Relaxed structures from a DFT study of these cases:
- MoCl5 adsorbed on a full inhibitor layer of butylphosphonic acid (bound by BuPO3H2 + OH* → PC4H10O3* + H2O; 3.4 per nm²) on amorphous MoO3 with 4.1 OH per nm² (a model of molybdenum's native oxide)
- the reaction [C4H9O3P]H* + MoCl5 → [C4H9O3P]MoCl4* + HCl at a full inhibitor layer of butylphosphonic acid (bound by BuPO3H2 + OH* → PC4H10O3* + H2O; 3.4 per nm²) on amorphous MoO3 with 4.1 OH per nm² (a model of molybdenum's native oxide)
- the reaction MoCl5 → MoCl4* + Cl* at a full inhibitor layer of butylphosphonic acid (bound by BuPO3H2 + OH* → PC4H10O3* + H2O; 3.4 per nm²) on amorphous MoO3 with 4.1 OH per nm² (a model of molybdenum's native oxide)
- MoCl5 adsorbed on a full inhibitor layer of butylphosphonic acid (bound by BuPO3H2 + OH* → PC4H10O3* + H2O; 3.4 per nm²), less one molecule per cell, on amorphous MoO3 with 4.1 OH per nm² (a model of molybdenum's native oxide)
- the reaction O-H* + MoCl5 → O-MoCl4* + HCl at a full inhibitor layer of butylphosphonic acid (bound by BuPO3H2 + OH* → PC4H10O3* + H2O; 3.4 per nm²), less one molecule per cell, on amorphous MoO3 with 4.1 OH per nm² (a model of molybdenum's native oxide)
- the reaction MoCl5 → MoCl4* + Cl* at a full inhibitor layer of butylphosphonic acid (bound by BuPO3H2 + OH* → PC4H10O3* + H2O; 3.4 per nm²), less one molecule per cell, on amorphous MoO3 with 4.1 OH per nm² (a model of molybdenum's native oxide)
- the reaction [C4H9O3P]H* + MoCl5 → [C4H9O3P]MoCl4* + HCl at a full inhibitor layer of butylphosphonic acid (bound by BuPO3H2 + OH* → PC4H10O3* + H2O; 3.4 per nm²), less one molecule per cell, on amorphous MoO3 with 4.1 OH per nm² (a model of molybdenum's native oxide)

They can include metastable forms and reference structures, such as a clean host or a free molecule. Learned potentials proposed many of the starting structures, and made any amorphous part.

A slab (C16H42Mo24O83P4), relaxed in r2SCAN+rVV10 with the first 43 atoms held:
169
Lattice="13 0 0 -6.5 11.2583 0 0 0 30" pbc="T T F"
O -2.151 4.494 6
O -0.95 9.185 7.229
O 8.567 1.091 7.396
Mo -2.117 4.834 7.626
O -1.539 6.527 7.747
O 6.435 5.624 7.984
O 9.152 5.327 8.115
O -0.499 4.087 8.322
O 10.257 3.019 8.43
O 5.813 8.746 8.506
O 2.169 2.164 8.592
O 3.189 4.625 8.637
Mo -1.074 8.255 8.609
O 0.763 7.199 8.722
Mo 8.963 1.84 8.828
O 2.924 8.847 8.979
O 7.749 3.328 9.081
Mo 7.602 5.463 9.164
O -2.623 8.65 9.317
O 4.824 2.537 9.488
Mo 2.947 3.269 9.6
O 0.022 9.267 9.84
O 9.829 0.616 9.915
O -0.38 1.605 9.937
O 7.693 7.056 9.885
Mo 1.635 8.255 9.87
Mo -0.291 3.282 9.985
O -5.095 9.765 10.029
O 7.378 1.193 10.089
Mo 6.277 8.704 10.109
O -2.503 11.09 10.23
Mo 6.331 2.698 10.397
O 1.331 3.843 10.587
O 6.424 4.612 10.554
O -1.199 6.78 10.633
O 5.244 7.024 10.683
O 5.21 9.742 10.908
Mo -3.538 9.984 10.949
O 9.081 5.018 10.977
O -1.529 3.874 11.064
O 2.178 7.141 11.236
O 3.85 4.557 11.278
O 2.118 9.838 11.312
O 2.998 2.066 11.425
Mo 9.016 0.254 11.656
O 9.081 2.426 11.666
Mo 4.943 5.732 11.863
O -2.653 8.623 12
O 6.014 2.506 12.065
Mo 9.679 4.008 12.271
Mo -1.492 7.235 12.264
O -4.124 10.89 12.333
O 7.289 8.266 12.379
O 10.315 0.188 12.698
O 0.231 7.669 12.75
O 7.566 0.55 12.948
O -2.168 5.768 12.915
O 1.582 5.15 13.032
Mo 2.692 1.678 13.098
O 0.831 1.945 13.134
O 6.152 5.139 13.063
O 3.867 6.556 13.095
Mo 1.929 6.775 13.121
O -1.782 3.098 13.337
O 4.603 0.783 13.356
O 8.664 4.271 13.666
O 3.267 3.034 13.916
Mo 6.2 1.242 13.957
Mo 7.216 8.431 14.105
O 2.515 8.334 14.347
Mo -0.477 2.486 14.401
O -1.748 7.91 14.517
O 5.978 9.661 14.504
O 6.373 2.961 14.64
O 2.441 0.553 14.836
O 6.849 6.829 14.814
O -4.237 8.877 14.819
Mo 6.517 4.83 14.974
O 1.075 6.602 15.009
H -0.379 8.746 15.02
O 0.429 3.643 15.222
O 12.368 0.945 15.311
O 6.279 0.392 15.412
P 1.557 7.987 15.521
O -3.003 5.757 15.638
O 0.39 9.014 15.593
O 3.552 10.676 15.722
O 10.987 3.168 15.849
O 5.068 5.051 15.765
Mo -2.599 7.505 16.021
Mo 5.177 10.483 16.183
O 7.733 4.734 16.27
Mo -3.992 10.951 16.37
Mo 9.672 4.056 16.519
O -2.5 9.674 16.526
O 8.606 2.451 16.848
O -5.626 10.508 16.772
H 2.252 11.212 16.834
O 5.213 8.93 16.92
H -1.662 9.985 16.898
H 3.174 8.63 17.041
O -1.373 7.329 17.148
C 2.326 7.947 17.112
H 2.765 6.947 17.211
O -4.159 7.622 17.237
H 5.905 1.94 17.4
O 3.002 0.832 17.513
H 0.64 4.938 17.504
O 8.222 0.127 17.64
O 11.499 0.225 17.847
H 6.042 7.813 17.788
H -0.288 2.554 17.909
P 8.141 1.629 18.101
O 10.157 4.427 18.074
H 0.935 9.258 18.098
H 4.22 3.694 18.288
O 6.613 7.185 18.302
C 1.452 8.322 18.311
C 6.412 1.983 18.368
H 6.633 4.136 18.479
H 0.686 7.566 18.477
H 2.001 3.163 18.628
C 0.84 4.975 18.579
P 8.065 7.714 18.583
H 1.689 5.64 18.743
H 6.007 1.165 18.975
C -0.043 2.646 18.972
H 1.165 0.84 19.06
C 6.186 3.326 19.066
C 1.133 3.594 19.134
H -0.033 5.418 19.066
O -4.901 9.114 19.131
P 11.944 0.12 19.34
O 8.944 1.911 19.325
C 4.705 3.62 19.267
H 8.559 5.528 19.319
H 3.101 9.23 19.347
C 0.281 1.267 19.546
H -0.932 3.058 19.462
H 4.905 5.76 19.545
H 6.856 9.632 19.474
C 2.311 8.502 19.557
C 8.709 6.524 19.739
O 5.874 9.962 19.732
H 9.991 1.098 19.821
H 4.234 2.771 19.776
H -3.209 6.676 19.81
H 2.821 7.561 19.794
H 6.7 3.316 20.032
C 4.479 4.897 20.062
O 10.745 0.486 20.222
H 1.396 3.665 20.196
H 3.417 5.085 20.222
H 1.019 9.933 20.535
H 0.494 1.321 20.618
C 1.493 8.971 20.749
H 4.954 4.832 21.045
H 6.955 6.537 20.993
H 0.702 8.256 20.993
C 8.04 6.625 21.111
H 8.227 7.612 21.544
H 8.377 4.557 21.591
H 2.118 9.101 21.633
C 8.536 5.536 22.056
H 9.619 5.637 22.185
H 6.764 5.46 23.302
C 7.844 5.587 23.41
H 8.014 6.548 23.902
H 8.207 4.802 24.075
